Simulation summary

* YScInN3 (space group Cm): PET-OMat-S (machine-learned potential) volume 13.1 Å³/atom
* aluminum niobate (space group Cmmm): DFT-PBE electron effective mass 0.85 m_e
* Ba2LaNbO6 (space group Pmm2): DFT-r2SCAN calculated smallest direct gap 3.145 eV
* Cs2MgH2F2 (space group I4/mmm), +1.5% uniaxial strain parallel to [001]: DFT-PBEsol mean transverse strain -0.186 %
* CuGeO2 (space group P4/nmm): vdW-DF-C09 (remark: doubtful: it includes the strain energy of another functional's geometry) formation energy -0.92 eV/atom
* rock-salt SnSe (space group Fm-3m): MS2 (remark: without LO-TO splitting) highest zone-center phonon 69 cm-1
* MnCo2Pd (space group P4mm), +3% uniaxial strain parallel to [110]: DFT-r2SCAN density of states within about 0.2 eV of the Fermi level 0.677 states/eV per atom, mean Fermi velocity 3.233 10⁵ m/s, spin polarisation near the Fermi level -59.05 %, largest spin moment on one atom 3.736 μB
* VWS2Se2 (space group P3m1): DFT (LDA) magnetic moment 0.02 μB/atom
* PtNiAs (space group P4/nmm): DFT (LDA) density of states within about 0.2 eV of the Fermi level 0.706 states/eV per atom
* WNb3 (space group P4/mmm), using the WMo3 cell parameters: PW91 density of states within about 0.2 eV of the Fermi level 0.912 states/eV per atom, mean Fermi velocity 6.390 10⁵ m/s
* Bi2CrMnO6 (space group C2/c): PBE+U largest spin moment on one atom 3.870 μB
* Ca2TiVO6 (space group P4/mmm): DFT-PBE (remark: doubtful) magnetic moment 0.06 μB/atom
* BaFe2HfO6 (space group R32): DFT-PBEsol magnetic moment 0.61 μB/atom
* In2AlAsSb2 (space group P3m1), at 6 GPa: DFT-PBEsol lowest optical phonon at the zone centre (negative if imaginary) 16.28 cm⁻¹
* ZrNbF6 (space group I4/mmm), on the lattice of ZrVF6: DFT-HSE06 calculated band gap 0.00 eV
* Cs4AsF (space group R-3m): DFT-PBEsol electron effective mass 0.19 m_e
* TiSn4S10 (space group P-3m1): PBE+D3(BJ) volume 21.7 Å³/atom
* Sr2NbTiO6 (space group P4/mmm), at a pressure of 4 GPa: DFT-PBEsol density of states within about 0.2 eV of the Fermi level 0.186 states/eV per atom
* Y3GaO6 (space group Cmc21): DFT-PBEsol (remark: doubtful) hole mass (harmonic mean over directions) 1.832 m_e
* GeBi4Te7 (space group P-3m1): rev-vdW-DF2 calculated band gap 0.39 eV [measured: band gap 0.21 eV (electrical resistivity)]
* Fe2Co3Ag3 (space group P4mm), -0.75% uniaxial strain parallel to [001]: r²SCAN+rVV10 magnetic moment 1.42 μB/atom
* Fe2Co2Ni (space group R3m), under biaxial strain of -3% in the (0001) plane: DFT-PBE density of states within about 0.2 eV of the Fermi level 1.050 states/eV per atom, spin polarisation near the Fermi level -31.37 %, largest spin moment on one atom 2.355 μB, energy relative to the unstrained cell 28.78 meV/atom, mean in-plane stress, positive in tension -13.69 GPa
* In2Ga3AuSb6 (space group P3m1): PET-MAD-S 1.6 (machine-learned potential) bulk modulus 48 GPa
* Eu3MnFeC6 (space group P63/m): PBE+U volume 14.1 Å³/atom